Calculated properties

Q: What does GGA-PBEsol give for a (221) slab of AuCu3-type LuGa3?
A: The specific surface energy is 1.22 J/m2.

Task: estimate the r²SCAN result for a (11-22) slab of AlB2-type HfB2 (P6/mmm).
Answer: specific surface energy 3.18 J/m2

Q: What does r²SCAN give for a (201) slab of Ca1 Hg1 Sn1 Sr1 (P4/nmm)?
A: The specific surface energy is 0.62 J/m2.

Q: What does r²SCAN give for a (301) slab of Al1 As3 Cd1 Si1 (C2221)?
A: The specific surface energy is 0.73 J/m2.

Task: estimate the r²SCAN result for a (102) slab of Co3 Ge3 Mn2 V1 (Amm2).
Answer: specific surface energy 1.63 J/m2

Q: What does r²SCAN give for the (001) surface of ErScZr2Ru4 (P4/mmm)?
A: The specific surface energy is 2.18 J/m2.

Task: estimate the r²SCAN result for the (001) surface of Al3AsS3 (Cm) (remark: may be polar).
Answer: specific surface energy 0.79 J/m2

Task: estimate the r²SCAN result for a (01-12) slab of delafossite YCuO2 (R-3m).
Answer: specific surface energy 0.81 J/m2

Q: What does r²SCAN give for the (201) surface of Ge3SiO8 (P-421m)?
A: The specific surface energy is 1.31 J/m2.

Task: estimate the r²SCAN result for a (01-12) slab of Cd1 Ce1 N2 (P3m1).
Answer: specific surface energy 1.02 J/m2

Task: estimate the r2SCAN+rVV10 result for the (10-14) surface of CdGeS2 (R-3m).
Answer: specific surface energy 0.44 J/m2

Task: estimate the r2SCAN+rVV10 result for a (100) slab of Br3 Cs1 F2 Mo1 O1 (P-1).
Answer: specific surface energy 0.14 J/m2

Q: What does r2SCAN+rVV10 give for a (101) slab of Ge1 Hf1 Se3 (Pnma)?
A: The specific surface energy is 0.21 J/m2.

Task: estimate the r²SCAN result for a (0001) slab of Ga2 O6 Rh1 Sc1 (P-3m1) (remark: may be polar).
Answer: specific surface energy 1.41 J/m2

Task: estimate the r2SCAN+rVV10 result for the (10-1) surface of TaAs2 (C2/m).
Answer: specific surface energy 1.39 J/m2

Q: What does r²SCAN give for a (203) slab of In5 S7 (C2/m)?
A: The specific surface energy is 0.22 J/m2.

Q: What does r²SCAN give for a (11-20) slab of LiNbO3-type ZnSnO3?
A: The specific surface energy is 1.57 J/m2.

Task: estimate the r²SCAN result for a (211) slab of Co8 Mn3 Si5 (Pm-3m).
Answer: specific surface energy 2.55 J/m2

Task: estimate the r²SCAN result for a (10-12) slab of Cu1 Ni1 Si1 (P63/mmc) (spin-paired calculation).
Answer: specific surface energy 1.40 J/m2

Task: estimate the r²SCAN result for the (01-11) surface of YTiTaO6 (P3).
Answer: specific surface energy 0.95 J/m2

Task: estimate the r2SCAN+rVV10 result for a (0001) slab of S6 Ta3 Y1 (P6322) (remark: may be polar).
Answer: specific surface energy 1.48 J/m2

Task: estimate the r²SCAN result for the (011) surface of LaY7O12 (C2/c).
Answer: specific surface energy 1.00 J/m2

Q: What does r²SCAN give for the (103) surface of AgCu2TaSe4 (P-42m) (remark: may be polar)?
A: The specific surface energy is 0.54 J/m2.

Task: estimate the r2SCAN+rVV10 result for a (100) slab of Ba1 Hf4 O12 Pd3 (Im-3).
Answer: specific surface energy 2.77 J/m2